{"formula": "a-SiO2 with a surface OH coverage of 4.1 per nm²", "case": "reaction [C3H8Si]H* + RuO4 → [C3H8Si]ORuO2(OH)* at a full inhibitor layer of (dimethylamino)trimethylsilane (bound by SiMe3(NMe2) + H* → SiC3H9* + C2H7N; 2.8 per nm²), 1.45 nm² cell, gas at 10 Pa", "xc": "transition-state theory on r2SCAN+rVV10", "remark": "not checked against measurements; an unconfirmed saddle; one patch of a glass that a learned potential made; the product can fall back, so it assumes a further step that takes 1 s; the slab has a lower form; with estimated vibrations", "log10 of the site-normalised net rate (s⁻¹) at 150 °C, parallel reactions not considered": -9.1, "log10 of the site-normalised net rate (s⁻¹) at 250 °C, parallel reactions not considered": -7.3, "log10 of the site-normalised net rate (s⁻¹) at 350 °C, parallel reactions not considered": -6.6}